DFT results

| compound | space group | system | theory | result | experimental value |
|---|---|---|---|---|---|
| Mn3 Sb2 | P4$_2$/mcm, tetragonal | - | DFT-r2SCAN | density 5.42 g/cm³; cohesive energy 3.10 eV/atom | - |
| Cl10 Cu4 K4 O1 | C2/c, monoclinic | - | r2SCAN+U | net magnetic moment 0.00 μB/atom | - |
| Al1 Cu1 S1 Te1 | Cc, monoclinic | - | DFT-r2SCAN | density 4.62 g/cm³; energy above competing phases 45 meV/atom; cohesive energy 3.83 eV/atom | - |
| ice VIII (water) | - | - | r2SCAN0 | formation energy -1.05 eV/atom | H2O (ice I (hexagonal), P63/mmc): formation enthalpy -292.72 kJ/mol (273 K) |
| TlAcTe2 | Fm-3m | - | DFT-HSE06 | theoretical least direct gap 1.76 eV | - |
| Cu5 F1 Te2 | P1, triclinic | - | r2SCAN+rVV10 | volume 17.2 Å³/atom | - |
| zinc blende mercuric oxide | - | - | r2SCAN+rVV10 | density 10.28 g/cm³; cohesive energy 2.05 eV/atom; states at Fermi level 0.07 per eV per atom | HgO (Pnma): cohesive energy 400 kJ/mol, or 2.07 eV per atom (heats of formation); HgO (montroydite, orthorhombic, Pnma): density 11.14 g/cm³ |
| Cr3NiSi4 | R3 | - | DFT-r2SCAN | bulk modulus 154 GPa | - |
| Fe3 H1 | I-4m2, tetragonal | - | DFT-r2SCAN | formation energy 0.03 eV/atom | - |
| LaSbAs2 | Cm | - | DFT-HSE06 | theoretical band gap 0.00 eV | - |
| carbon diselenide | Cmce, orthorhombic | non-spin-polarized | r2SCAN+rVV10 | formation energy 0.70 eV/atom | - |
| Ca3NiSi6 | R3m | - | DFT-r2SCAN | volume 20.5 Å³/atom | - |